DFT results

Compound, Space group, System, Method, Remark, Vertical photoionization energy (electron release from charge -2) [eV], Vertical emission energy if radiative (hole capture at charge -2) [eV]
quartz (SiO₂), P3₂21, "vacancy–C complex (V(O)–C(Si)), total magnetic moment 1 μB for q = -1 and 0 μB for q = -2", HISS, it has rearranged away from the named sites; such values missed their lab check, 1.98, 6.99